{"formula": "pristine Co(0001)", "case": "surface Co atom (bonded to 9 Co, and to F of the adsorbate; 0.1 Å above the adsorbate-free surface's top heavy atom; one of 3 alike) beside reacted CF2 (split into CF (on Co) and F (on Co)), adsorbed at an areal density of 1.19/nm²", "xc": "RPBE ΔSCF on r²SCAN+rVV10 geometries", "remark": "its lab check passed, but had no case like this; other products may be lower; about the mean of a spin-split line", "core-level Co 2p3/2 binding-energy shift (relative to the substrate's own line) [eV]": -0.17}
{"formula": "reaction Mo(CH2CHCH2)Cp(CO)2* → Mo(cyclo[CCHCHCHCH])(CH2CHCH2)(CO)2* + H* on Mo(321) precovered with 1.8 CH2CHCH2 per nm²", "case": "simulation cell of 1.67 nm² in the surface plane", "xc": "optB88-vdW//rev-vdW-DF2", "remark": "the same calculation in rev-vdW-DF2 missed its lab check on clean surfaces' barriers; the layer rearranges into a higher form than its reference, and a lower one may exist; an adsorbate's ring lies on the surface, and has nearly left its metal; the search may have missed a lower arrangement of the layer", "activation barrier from the adsorbed reactant [eV]": 1.04}